Calculated properties

Formula & Space group & System & Functional & Remark & Be–O distance for the 3 nearest O atoms among the neighbors of Be and of its initial site [Å] & Spring constant for stretching between beryllium and each of the 3 closest oxygen atoms adjacent to it or to its initial position [eV/Å²] & Beryllium–oxygen separation for the 4th to 6th nearest O atoms in the combined coordination environment of Be and its original site [Å] & Longitudinal spring constant between beryllium and its 4th through 6th nearest oxygen atoms among the neighbors of its relaxed and initial positions [eV/Å²] \\
\hline
IGZO (ZnInGaO$_{4}$) & R3m, no. 160 & point defect Be$_{In}$, ordered structure, charge state -1, off-center Be & HSE06 hybrid DFT & its small supercell probably lowers the symmetry & 1.64 & 5.0 & 2.88 & -1.2 \\